HSE gives Cl on C's site next to Ti on Si's site in 4H-SiC [P63mc] (4H polytype, charge 0, spin 1/2, on the quasi-cubic site of C and the quasi-cubic site of Si, about Cs symmetry, nucleus: Cl with 2 Si at 2.22 to 2.24 Å and 1 Ti at 2.41 Å, part of the defect, 2.41 Å from the atom with the most spin) (remark: the ground state is unsure; the isotropic part lacks core polarization; in a test radical the isotropic part was over 25% off the all-electron value) an isotropic hyperfine parameter A_iso of chlorine-35 of -5.42 MHz and an anisotropic ³⁵Cl hyperfine parameter b (A∥ = a + 2b) of -0.70 MHz. DD-PBE0 on HSE06 geometries predicts that Cl on O's site next to N on O's site in α-Al2O3 [R-3c] (charge +1, spin 1/2, about C1 symmetry, nucleus: Cl with 4 Al at 2.15 to 2.32 Å, part of the defect, 2.61 Å from the atom with the most spin) (remark: the isotropic part lacks core polarization) has an isotropic hyperfine parameter A_iso of chlorine-35 of 36.5 MHz and an anisotropic ³⁵Cl hyperfine parameter b (A∥ = a + 2b) of 9.89 MHz. r2SCAN on HSE06 geometries gives a chlorine–tantalum defect pair (Cl_O–Ta_Zr) in monoclinic ZrO2 [P21/c, no. 14] (charge -1, spin 1/2, on the O site with 3 Zr at a mean 2.09 Å, about C1 symmetry, nucleus: Cl with 1 Ta at 2.39 Å, 2 Zr at 2.45 to 2.60 Å and 3 O at 2.62 to 2.73 Å, part of the defect, 2.39 Å from the atom with the most spin) (remark: this charge is never the stable one; the isotropic part lacks core polarization; in a test radical the isotropic part was over 25% off the all-electron value) an isotropic hyperfine parameter A_iso of chlorine-35 of 2.31 MHz and an anisotropic ³⁵Cl hyperfine parameter b (A∥ = a + 2b) of -0.66 MHz.